Computed values

Within GW (G₀W₀@HSE06), Ga2BN3 [Imm2, no. 44] is found to have a calculated E_g (direct) of 4.623 eV. Y3Co3Sn [Cmcm] was studied in MACE-MPA-0 (machine-learned potential), where its mean atomic volume equals 20.1 Å³ per atom. double perovskite Ca2MnWO6 was studied in PBEsol+DMFT, where its largest long-lived d-shell local moment in the paramagnetic state equals 4.750 μB and its max. instantaneous d moment equals 4.776 μB. MoPSb [Cmc21] (-2.4% biaxial strain in the (100) plane) was studied in LDA, where its DOS near E_F (about ±0.2 eV) equals 0.263 states/eV per atom. Y3AlO6 [R3, no. 146] (at p = 9 GPa) was studied in HSE06@PBE, where its calculated E_g equals 6.50 eV. ZnLa2PbO6 [R-3] was studied in MACE-MPA-0 (machine-learned potential), where its C11 equals 176.8 GPa, its C12 equals 159.9 GPa, its C13 equals 67.27 GPa, its C33 equals 151.5 GPa and its C44 equals 2.38 GPa. Nb2CoIrSi2 [P-4m2, no. 115] was studied in HSE06, where its calculated E_g (direct) equals 1.327 eV. Within PET-MAD-S 1.6+D3(BJ) (machine-learned potential), La2Te2HF [P-6m2, no. 187] is found to have a mean atomic volume of 23.3 Å³ per atom.